Relaxed structures from a DFT study of S on Ti's site in TiN (Fm-3m)

They can include metastable forms and reference structures, such as a clean host or a free molecule. Learned potentials proposed many of the starting structures, and made any amorphous part.

A periodic cell (N64STi63), relaxed in PBEsol:
128
Lattice="0 8.4076 8.4076 8.4076 0 8.4076 8.4076 8.4076 0" pbc="T T T"
N 2.096 2.1 2.098
N 4.201 4.206 2.102
N 6.307 6.311 2.098
N 8.403 8.411 2.142
Ti 8.406 6.328 2.164
Ti 10.486 8.408 2.164
N 4.201 2.104 4.204
N 2.104 4.201 4.199
Ti 4.205 4.201 4.199
N 6.303 4.206 4.204
Ti 2.101 6.306 4.21
N 4.206 6.303 4.199
Ti 6.312 6.318 4.2
N 8.405 6.309 4.221
Ti 10.501 6.314 4.195
N 6.309 8.41 4.203
Ti 8.403 8.412 4.24
N 10.506 8.409 4.221
Ti 6.314 10.5 4.205
N 8.404 10.505 4.203
Ti 10.497 10.502 4.2
N 6.307 2.1 6.309
Ti 8.406 2.166 6.326
Ti 2.101 4.212 6.304
N 4.206 4.201 6.301
Ti 6.312 4.202 6.315
N 8.405 4.223 6.307
Ti 10.501 4.196 6.312
N 2.096 6.311 6.308
Ti 4.195 6.306 6.304
N 6.304 6.305 6.303
Ti 8.409 6.298 6.297
N 10.509 6.306 6.304
Ti 12.619 6.314 6.312
N 4.22 8.406 6.307
Ti 6.281 8.407 6.308
N 8.4 8.415 6.327
Ti 10.516 8.405 6.296
N 12.592 8.409 6.307
Ti 14.648 8.408 6.326
N 6.299 10.516 6.304
Ti 8.407 10.534 6.308
N 10.509 10.51 6.303
Ti 12.613 10.503 6.315
N 8.409 12.595 6.307
S 0.212 8.195 8.193
N 8.403 2.144 8.409
Ti 10.487 2.166 8.406
N 6.309 4.205 8.408
Ti 8.403 4.241 8.41
N 10.506 4.223 8.407
N 4.22 6.309 8.404
Ti 6.281 6.31 8.405
N 8.4 6.329 8.413
Ti 10.516 6.299 8.403
N 12.592 6.309 8.407
Ti 14.648 6.328 8.406
N 1.898 8.377 8.374
Ti 4.25 8.413 8.411
N 6.295 8.417 8.415
Ti 8.397 8.418 8.416
N 10.485 8.415 8.413
Ti 12.573 8.412 8.41
N 14.671 8.411 8.409
N 4.188 10.502 8.406
Ti 6.294 10.52 8.407
N 8.397 10.52 8.415
Ti 10.505 10.533 8.405
N 12.61 10.505 8.408
Ti 14.726 10.496 8.408
Ti 4.214 12.6 8.41
N 6.313 12.626 8.406
Ti 8.402 12.564 8.411
N 10.505 12.595 8.404
Ti 12.608 12.614 8.412
Ti 10.598 14.625 8.412
N 8.438 14.916 8.374
Ti 8.404 2.089 10.494
Ti 6.315 4.207 10.498
N 8.404 4.205 10.503
Ti 10.497 4.202 10.501
Ti 4.193 6.312 10.503
N 6.299 6.306 10.514
Ti 8.407 6.309 10.531
N 10.509 6.305 10.508
Ti 12.613 6.317 10.501
N 4.188 8.408 10.5
Ti 6.294 8.409 10.518
N 8.397 8.417 10.518
Ti 10.505 8.407 10.531
N 12.61 8.41 10.503
Ti 14.726 8.41 10.494
Ti 4.194 10.501 10.499
N 6.297 10.518 10.516
Ti 8.405 10.521 10.518
N 10.508 10.516 10.514
Ti 12.608 10.5 10.498
N 14.71 10.512 10.51
Ti 6.314 12.621 10.499
N 8.406 12.626 10.5
Ti 10.502 12.622 10.503
N 12.613 12.61 10.512
N 10.504 14.718 10.503
Ti 6.309 6.312 12.62
N 8.409 6.309 12.593
Ti 4.214 8.412 12.598
N 6.313 8.408 12.624
Ti 8.402 8.413 12.562
N 10.505 8.406 12.593
Ti 12.608 8.414 12.612
Ti 6.313 10.501 12.619
N 8.406 10.502 12.624
Ti 10.503 10.505 12.62
N 12.613 10.514 12.608
Ti 8.403 12.6 12.598
N 10.51 12.614 12.612
Ti 12.611 12.611 12.609
N 14.708 12.61 12.608
Ti 16.809 12.614 12.612
N 12.608 14.712 12.612
Ti 10.598 8.414 14.622
Ti 16.808 14.624 14.622
N 10.504 10.505 14.716
Ti 12.601 10.506 14.718
N 12.608 12.614 14.71
Ti 14.717 12.622 14.718
N 14.717 14.718 14.716
N 8.438 8.377 14.914
